Calculated properties

Task: estimate the r²SCAN ΔSCF on HSE06 geometries result for a Hf atom (bonded to 6 O at 2.04 to 2.22 Å; 2.2 Å from the defect's centre; 1.5 Å into the orthorhombic Hf0.5Zr0.5O2 from the interface) at an O vacancy (charge +2; 0.4 Å into the orthorhombic Hf0.5Zr0.5O2 from the interface) in a stack of o-Hf0.5Zr0.5O2(100) on a-SiO2 (remark: atoms' shifts narrowly missed their lab check; one small model of the interface; the alloy is an ordered stand-in; atoms move off their sites; the frozen core made Hf's shifts 21% too large in test molecules).
Answer: core-level Hf 4f binding-energy shift (relative to the mean line inside the orthorhombic Hf0.5Zr0.5O2 without the defect) 0.90 eV

Task: estimate the HSE06 ΔSCF result for a Hf atom (bonded to 5 O at 2.04 to 2.17 Å and 1 Si at 2.79 Å; 2.1 Å from the defect's centre; 1.2 Å into the monoclinic HfO2 from the interface) at an O vacancy (charge 0; 0.5 Å into the monoclinic HfO2 from the interface) in a stack of monoclinic HfO2(001) on amorphous SiO2 (remark: atoms' shifts narrowly missed their lab check; one small model of the interface; the frozen core made Hf's shifts 21% too large in test molecules).
Answer: ΔBE of Hf 4f (reference: mean line inside monoclinic HfO2, defect absent) 0.10 eV

Task: estimate the r²SCAN ΔSCF result for Te on O's site in monoclinic HfO2 (P21/c) (charge 0, on the O site with 3 Hf at 2.04 to 2.14 Å, atom: Hf with 6 O at 2.02 to 2.38 Å and 1 Te at 2.58 Å, 2.6 Å from the defect) (remark: such values missed their lab check, which had only other elements; the frozen core may make Hf's shifts 10 to 20% too large).
Answer: Hf 4f core-level shift (CLS) referenced to the ideal bulk crystal -0.51 eV, initial-state Hf 4f binding-energy shift with respect to the pristine crystal -0.18 eV and screening contribution to the Hf 4f binding-energy shift with respect to the pristine crystal -0.33 eV

Q: What does PBEsol ΔSCF on HSE06 geometries give for a Hf atom (bonded to 5 O at 2.02 to 2.46 Å and 1 Hf at 3.43 Å; 1.7 Å from the defect's centre; 4.4 Å into the amorphous HfO2 from the interface) at an O vacancy (charge 0; 3.1 Å into the amorphous HfO2 from the interface) in a stack of amorphous HfO2 on an amorphous Al2O3 substrate (remark: atoms' shifts narrowly missed their lab check; one small model of the interface; the frozen core made Hf's shifts 21% too large in test molecules)?
A: The Hf 4f core-level shift relative to the same atom in the defect-free structure is -0.24 eV, the Hf 4f ΔBE, initial-state part (with defect minus without, same atom) is 0.21 eV and the final-state relaxation contribution to the Hf 4f BE shift vs. the same atom with no defect is -0.45 eV.

Task: estimate the HSE06 ΔSCF on r²SCAN geometries result for the hydrogen-vacancy pair (H_i–V_O) in hafnium zirconate (HfZrO4) (Pc) (polar orthorhombic phase, Hf and Zr in alternate (001) planes, charge -3, on the O site with 2 Zr at 2.04 to 2.16 Å and 1 Hf at 2.13 Å, atom: Hf with 1 H at 2.04 Å and 6 O at 2.04 to 2.22 Å, 2.0 Å from the defect) (remark: such values missed their lab check, which had only other elements; the frozen core may make Hf's shifts 10 to 20% too large; less sure, as charge may have moved towards the hole).
Answer: Hf 4f core-level shift (CLS) referenced to the ideal bulk crystal -0.72 eV

Q: What does LAK ΔSCF on r²SCAN geometries give for a Hf atom (bonded to 5 O at 2.06 to 2.28 Å, 1 F at 2.10 Å and 1 N at 2.45 Å; bonded to the added F; 2.6 Å into the monoclinic HfO2(010) from the electrode's outer plane) at F on O's site (2.1 Å into the monoclinic HfO2(010) from the electrode's outer plane) in a stack of (010)-oriented monoclinic HfO2 between two (001)-oriented TiN electrodes (remark: atoms' shifts narrowly missed their lab check; one small model of the interface; the stack has a lower, rebuilt form; includes a wider rearrangement of the stack; atoms move off their sites; without the defect, a final state screened by an electron from the metal, up to 1 eV under the poorly screened one; a final state screened by an electron from the metal, up to 1 eV under the poorly screened one; the frozen core made Hf's shifts 21% too large in test molecules)?
A: The Hf 4f core-level shift relative to the same atom in the defect-free structure is 0.39 eV.

Q: What does HSE06 ΔSCF give for a Hf atom (bonded to 6 O at 1.95 to 2.80 Å; 4.8 Å into the amorphous HfO2 from the SiO2/HfO2 interface nearest the channel's lower face) in a stack of HfO2/SiO2 doped with Al on (001)-oriented Si (remark: atoms' shifts narrowly missed their lab check; one small model of the interface; a final state kept from drawing electrons into an empty level; the frozen core made Hf's shifts 21% too large in test molecules)?
A: The Hf 4f BE shift (reference: mean peak position inside the amorphous HfO2 film) is -0.17 eV.

Q: What does r²SCAN ΔSCF on HSE06 geometries give for a Hf atom (bonded to 6 O at 2.02 to 2.29 Å; 2.2 Å from the defect's centre; 5.0 Å into the amorphous HfO2 from the interface) at an O vacancy (charge +2; 5.8 Å into the amorphous HfO2 from the interface) in a stack of amorphous HfO2 on an amorphous InGa3Zn2O8 substrate (remark: atoms' shifts narrowly missed their lab check; one small model of the interface; the frozen core made Hf's shifts 21% too large in test molecules)?
A: The Hf 4f core-level shift relative to the same atom in the defect-free structure is 0.53 eV.

Q: What does PBEsol ΔSCF on r²SCAN geometries give for a Hf atom (bonded to 5 O at 2.02 to 2.11 Å and 1 Ru at 2.82 Å; 2.7 Å into the amorphous HfO2 from the electrode's outer plane) in a stack of amorphous HfO2 film between (0001)-oriented ruthenium electrodes (remark: atoms' shifts narrowly missed their lab check; one small model of the interface; the stack has a lower, rebuilt form; the shift's zero is unsure by a few tenths of an eV; the frozen core made Hf's shifts 21% too large in test molecules)?
A: The Hf 4f binding energy shift relative to the average in amorphous HfO2 at 3 to 5.5 Å from the metal is -0.52 eV, the initial-state Hf 4f core-level BE shift (zero at the mean line 3–5.5 Å from the metal in amorphous HfO2) is -0.25 eV and the final-state contribution to the Hf 4f core-level shift relative to the mean line in amorphous HfO2 3 to 5.5 Å from the metal is -0.27 eV.

Q: What does r²SCAN ΔSCF on HSE06+D3(BJ) geometries give for a Hf atom (bonded to 7 O at 2.03 to 2.30 Å; 2.3 Å into the amorphous HfO2 from the interface) in a stack of amorphous HfO2 on single-layer MoS2 (remark: atoms' shifts narrowly missed their lab check; one small model of the interface; the frozen core made Hf's shifts 21% too large in test molecules)?
A: The Hf 4f BE shift (reference: mean peak position inside the amorphous HfO2 film) is 0.07 eV.

Q: What does r²SCAN ΔSCF on HSE06 geometries give for a Hf atom (bonded to 6 O at 1.96 to 2.17 Å; 5.3 Å into the amorphous HfO2 from the interface) in a stack of Ga-terminated GaAs(001) capped with HfO2 (remark: atoms' shifts narrowly missed their lab check; one small model of the interface; the frozen core made Hf's shifts 21% too large in test molecules)?
A: The Hf 4f BE shift (reference: mean peak position inside the amorphous HfO2 film) is -0.42 eV.

Task: estimate the HSE06 ΔSCF on HSE06+D3(BJ) geometries result for a Hf atom (bonded to 6 O at 1.95 to 2.43 Å; 2.0 Å from the defect's centre; 2.2 Å into the amorphous HfO2 from the interface) at an O dangling bond (backed by two Hf) (charge -1; 1.2 Å into the amorphous HfO2 from the interface) in a stack of amorphous HfO2 on single-layer WS2 (remark: atoms' shifts narrowly missed their lab check; one small model of the interface; the frozen core made Hf's shifts 21% too large in test molecules).
Answer: Hf 4f core-level shift relative to the same atom in the defect-free structure -0.59 eV

Task: estimate the r²SCAN ΔSCF on HSE06 geometries result for a Hf atom (bonded to 5 O at 1.96 to 2.12 Å; 2.9 Å from the defect's centre; 2.2 Å into the amorphous HfO2 from the interface) at an O vacancy with added H (charge +3; 0.2 Å into the amorphous InGaZnO4 from the interface) in a stack of amorphous HfO2 on an amorphous InGaZnO4 substrate (remark: atoms' shifts narrowly missed their lab check; one small model of the interface; includes a wider rearrangement of the stack; atoms move off their sites; the passivant doesn't stay bonded at the defect; the frozen core made Hf's shifts 21% too large in test molecules).
Answer: ΔE_B(Hf 4f) referenced to the average line position inside the a-HfO2 layer without the defect 0.17 eV